Computed values

formula; system; functional; remark; ¹⁷O quadrupole coupling constant (C_Q) [MHz]
low-density amorphous InGaZnO₄ (4.75 g/cm³); "O atom (bonded to 2 Ga and 1 Zn; 2.80 Å from the defect) at an O vacancy holding two H (charge +2; as one H on metal and a hydroxyl; the missing O was bonded to 2 In and 1 Zn; nearest metals In at 2.0 Å, Zn at 2.5 Å, Zn at 2.8 Å, Zn at 3.7 Å and Ga at 4.0 Å)"; HSE06 on r2SCAN geometries; "such values missed their lab check; a learned potential made the glass; includes a lasting rearrangement of the glass"; 4.19